compound  symmetry  system  method  remark  highest zone-center phonon [cm⁻¹]
C3N6Y2  C2/m, No. 12  +2.4% equibiaxial strain in (001), other strain components zero  DFT (PBEsol)  without LO-TO splitting  2054
RuSn2  I4/mcm  -1% biaxial strain in the (110) plane  DFT (PBEsol)  without LO-TO splitting  244